| compound | space group | system | theory | remark | result |
|---|---|---|---|---|---|
| amorphous oxide with a metal composition of In:Ga:Zn = 5:1:6 | - | In atom (with a share of the trapped electrons; neighbours O at 2.08, 2.11 and 2.18 Å; nearest metal In at 2.96 Å; 1.5 Å from the defect) at an O vacancy (charge 0; the missing O was bonded to 3 In; nearest metals In at 1.5 Å, In at 2.2 Å, In at 2.6 Å, In at 3.5 Å and Zn at 3.5 Å) | HSE06 ΔSCF on r²SCAN geometries | not checked against measurements; a learned potential made the glass; includes a lasting rearrangement of the glass | core-level In 3d binding-energy shift (relative to its element's mean in the defect-free film) -0.22 eV |
| non-crystalline In-Zn oxide of metal composition In:Zn = 1:2 | - | In atom (with a share of the trapped electrons; neighbours O at 2.05, 2.13 and 2.23 Å; nearest metal Zn at 2.63 Å; 3.57 Å from the defect) at interstitial H (charge -1; as a hydroxyl; nearest metals Zn at 2.5 Å, In at 2.8 Å, Zn at 2.9 Å, Zn at 3.1 Å and In at 3.1 Å) | LAK ΔSCF on r²SCAN geometries | not checked against measurements; a learned potential made the glass; it may ionize in a larger cell; metals trap two of the electrons, and in HSE06 such forms are almost never as stable as charge +1; without the cell's charged background, about 0.2 eV higher per unit of positive charge | core-level In 3d binding-energy shift (relative to its element's mean in the defect-free film) -0.67 eV |
| monoclinic HfO2 | - | In_Hf-Li_i complex, charge 0, atom: In with 7 O at 2.14 to 2.44 Å and 1 Li at 2.36 Å, part of the defect | r²SCAN ΔSCF | such values missed their lab check, which had only other elements | core-level In 3d binding-energy shift (relative to In on Hf's site at charge -1) 0.33 eV; initial-state part of the In 3d shift (relative to In on Hf's site at charge -1) 0.39 eV; final-state (screening) part of the In 3d shift (relative to In on Hf's site at charge -1) -0.06 eV |
| InGaZnO4 in the amorphous phase | - | In atom (with a share of the trapped electrons; neighbours O at 2.10, 2.12, 2.18 and 2.34 Å; nearest metal In at 2.93 Å; 1.58 Å from the defect) at an O vacancy with one H 4.2 Å away (charge -1; as H on metal; the missing O was bonded to 2 In, 1 Ga and 1 Zn; the metals nearest to the vacant site are In at 1.6 Å, In at 2.0 Å, Zn at 2.2 Å, Ga at 3.3 Å and Ga at 3.4 Å) | r²SCAN ΔSCF | not checked against measurements; a learned potential made the glass; metals trap two of the electrons, and in HSE06 such forms are almost never as stable as charge +1; without the cell's charged background, about 0.2 eV higher per unit of positive charge | core-level In 3d binding-energy shift (relative to its element's mean in the defect-free film) -0.45 eV |
| amorphous HfO2 on amorphous In2O3 | - | In atom (bonded to 5 O at 2.11 to 2.34 Å; 2.8 Å from the defect's centre; 3.4 Å into the amorphous In2O3 from the interface) at an O vacancy with 2 N in place of 2 O beside it (charge +5; spin moment 1 μB; 0.7 Å into the amorphous In2O3 from the interface) in a stack | HSE06 ΔSCF | atoms' shifts narrowly missed their lab check; one small model of the interface; the mean of any spin-split line; includes a wider rearrangement of the stack; an unsure alignment; atoms move off their sites; the defect has rebonded away from its first site | core-level In 3d binding-energy shift (relative to the same atom without the defect) 0.96 eV |
| non-crystalline In-Ga oxide of metal composition In:Ga = 3:1 | - | In atom (neighbours O at 2.16, 2.17, 2.20, 2.27, 2.33 and 2.33 Å; nearest metal In at 3.31 Å; 2.8 Å from the defect) at interstitial H (charge +1; as a hydroxyl; nearest metals In at 2.7 Å, In at 2.7 Å, In at 2.8 Å, Ga at 3.1 Å and In at 3.5 Å) | HSE06 ΔSCF on r²SCAN geometries | not checked against measurements; a learned potential made the glass; without the cell's charged background, about 0.2 eV higher per unit of positive charge | core-level In 3d binding-energy shift (relative to its element's mean in the defect-free film) 0.62 eV |
| amorphous In-Ga-Zn oxide (In:Ga:Zn = 2:1:2) | - | In atom (with a share of the trapped electrons; neighbours O at 2.17, 2.21, 2.28, 2.29 and 2.33 Å; nearest metal In at 2.84 Å; 3.04 Å from the defect) at interstitial H (charge -1; as a hydroxyl; nearest metals Zn at 2.5 Å, In at 2.7 Å, In at 2.8 Å, In at 3.0 Å and Zn at 3.1 Å) | r²SCAN ΔSCF | not checked against measurements; a learned potential made the glass; metals trap two of the electrons, and in HSE06 such forms are almost never as stable as charge +1; includes a lasting rearrangement of the glass; without the cell's charged background, about 0.2 eV higher per unit of positive charge | core-level In 3d binding-energy shift (relative to its element's mean in the defect-free film) 0.05 eV |
| cubic InP | F-43m, #216 | Se_P, charge +1, atom: In with 3 P at 2.53 Å and 1 Se at 2.72 Å, 2.7 Å from the defect | HSE06 ΔSCF on r²SCAN geometries | such values missed their lab check, which had only other elements; one k-point can split like atoms by about 0.3 eV | core-level In 3d binding-energy shift (relative to the perfect crystal) 0.55 eV |
| amorphous oxide with a metal composition of In:Ga:Zn = 3:2:1 | - | In atom (neighbours O at 2.11, 2.14, 2.18, 2.20, 2.29 and 2.36 Å; nearest metal Ga at 2.96 Å), quenched structure 5, no defects | LAK ΔSCF on r²SCAN geometries | not checked against measurements; a learned potential made the glass | core-level In 3d binding-energy shift (relative to its element's mean in the defect-free film) 0.09 eV |
| non-crystalline In-Ga oxide of metal composition In:Ga = 1:1 | - | In atom (neighbours O at 2.07, 2.10, 2.12, 2.30 and 2.32 Å; nearest metal In at 3.18 Å; 1.93 Å from the defect) at an O vacancy (charge +2; the missing O was bonded to 2 In and 1 Ga; nearest metals In at 1.9 Å, In at 2.3 Å, Ga at 2.6 Å, Ga at 3.1 Å and In at 3.2 Å) | LAK ΔSCF on r²SCAN geometries | not checked against measurements; a learned potential made the glass; without the cell's charged background, about 0.2 eV higher per unit of positive charge | core-level In 3d binding-energy shift (relative to its element's mean in the defect-free film) 0.41 eV |
| amorphous SiO2 on amorphous InGaZnO4 | - | In atom (bonded to 5 O at 2.04 to 2.35 Å; 2.5 Å from the defect's centre; 4.5 Å into the amorphous InGaZnO4 from the interface) at C on O's site with added H (charge +5; 5.2 Å into the amorphous InGaZnO4 from the interface) in a stack | PBEsol ΔSCF on HSE06 geometries | atoms' shifts narrowly missed their lab check; one small model of the interface; includes a wider rearrangement of the stack; an unsure alignment; atoms move off their sites | core-level In 3d binding-energy shift (relative to the mean line inside the amorphous InGaZnO4 without the defect) 0.58 eV; initial-state part of the In 3d shift (relative to the mean line inside the amorphous InGaZnO4 without the defect) 0.71 eV; final-state (screening) part of the In 3d shift (relative to the mean line inside the amorphous InGaZnO4 without the defect) -0.13 eV |
| non-crystalline In-Ga oxide of metal composition In:Ga = 1:5 | - | In atom (with a share of the trapped electrons; neighbours O at 2.16, 2.16, 2.22 and 2.35 Å; nearest metal Ga at 2.66 Å; 5.17 Å from the defect) at interstitial H (charge -1; as a hydroxyl; nearest metals Ga at 2.5 Å, In at 2.7 Å, Ga at 2.7 Å, Ga at 2.9 Å and Ga at 2.9 Å) | r²SCAN ΔSCF | not checked against measurements; a learned potential made the glass; metals trap two of the electrons, and in HSE06 such forms are almost never as stable as charge +1; without the cell's charged background, about 0.2 eV higher per unit of positive charge | core-level In 3d binding-energy shift (relative to its element's mean in the defect-free film) -0.36 eV |
| non-crystalline In-Zn oxide of metal composition In:Zn = 5:1 | - | In atom (neighbours O at 2.06, 2.11, 2.13 and 2.17 Å; H at 1.89 Å; nearest metal Zn at 2.99 Å; 1.89 Å from the defect) at an O vacancy holding one H (charge +1; as H on metal; the missing O was bonded to 3 In and 1 Zn; nearest metals In at 2.1 Å, In at 2.2 Å, In at 2.6 Å, Zn at 3.3 Å and In at 3.4 Å) | r²SCAN ΔSCF | not checked against measurements; a learned potential made the glass; without the cell's charged background, about 0.2 eV higher per unit of positive charge | core-level In 3d binding-energy shift (relative to its element's mean in the defect-free film) 0.17 eV |
| amorphous oxide with a metal composition of In:Ga:Zn = 2:1:1 | - | nearest metal to an H on metal at an O vacancy holding one H (charge +1) | r²SCAN ΔSCF | not checked against measurements; a learned potential made the glass; without the cell's charged background, about 0.2 eV higher per unit of positive charge; some sites include a lasting rearrangement of the glass | core-level In 3d binding-energy shift (relative to its element's mean in the defect-free film, mean over 9 sites where that is In) 0.14 eV; core-level In 3d binding-energy shift (relative to its element's mean in the defect-free film, lowest of 9 sites where that is In) -0.27 eV; core-level In 3d binding-energy shift (relative to its element's mean in the defect-free film, highest of 9 sites where that is In) 0.35 eV; core-level In 3d binding-energy shift (relative to its element's mean in the defect-free film, mean over the 6 sites where it's bonded to 4 O and 1 H) 0.18 eV; core-level In 3d binding-energy shift (relative to its element's mean in the defect-free film, mean over the 3 sites where it's bonded to 5 O and 1 H) 0.06 eV; core-level Zn 2p binding-energy shift (relative to its element's mean in the defect-free film, mean over 7 sites where that is Zn) 0.42 eV |
| amorphous oxide with a metal composition of In:Ga:Zn = 2:3:1 | - | In atom (with a share of the trapped electrons; neighbours O at 2.12, 2.22, 2.30 and 2.40 Å; nearest metal Ga at 2.75 Å; 1.8 Å from the defect) at an O vacancy (charge 0; the missing O was bonded to 1 In, 1 Ga and 1 Zn; nearest metals In at 1.8 Å, Ga at 2.0 Å, Zn at 2.2 Å, In at 3.3 Å and In at 3.5 Å) | HSE06 ΔSCF on r²SCAN geometries | not checked against measurements; a learned potential made the glass; includes a lasting rearrangement of the glass | core-level In 3d binding-energy shift (relative to its element's mean in the defect-free film) 0.05 eV |
| amorphous oxide with a metal composition of In:Ga:Zn = 2:1:3 | - | In atom (with a share of the trapped electrons; neighbours O at 2.18, 2.20, 2.27 and 2.34 Å; nearest metal Zn at 2.80 Å; 4.44 Å from the defect) at interstitial H (charge -1; as a hydroxyl; nearest metals Zn at 2.3 Å, Zn at 2.3 Å, Zn at 2.5 Å, Zn at 2.6 Å and Zn at 2.8 Å) | HSE06 ΔSCF on r²SCAN geometries | not checked against measurements; a learned potential made the glass; metals trap two of the electrons, and in HSE06 such forms are almost never as stable as charge +1; includes a lasting rearrangement of the glass; without the cell's charged background, about 0.2 eV higher per unit of positive charge | core-level In 3d binding-energy shift (relative to its element's mean in the defect-free film) -0.15 eV |